the gas-phase protolysis PtHF5 + H2 → PtH2F4 + HF | ωB97X-D3(BJ) | length of the reacting H–H bond in the second reactant: 0.76 Å | Mayer bond order of the reacting H–H bond in the second reactant: 1.00